Compound  Space group  Functional  Result
Ba₂Mg₄Sn₃Bi  P-4m2  r²SCAN  average net Bader charge per Ba atom 1.26 e; average net Bader charge per Mg atom 1.44 e; average net Bader charge per Sn atom -2.28 e; average net Bader charge per Bi atom -1.43 e
Sc₃NiPd₂Sn₃  P-62m  r²SCAN  average net Bader charge per Sc atom 1.58 e; average net Bader charge per Ni atom -0.84 e; average net Bader charge per Pd atom -1.47 e; average net Bader charge per Sn atom -0.32 e
KNiCoCl₆  P312  r²SCAN+U+rVV10  average net Bader charge per K atom 0.88 e; average net Bader charge per Ni atom 1.18 e; average net Bader charge per Co atom 1.26 e; average net Bader charge per Cl atom -0.55 e
In₃Se  Imm2  r²SCAN+rVV10  average net Bader charge per In atom 0.30 e; average net Bader charge per Se atom -0.91 e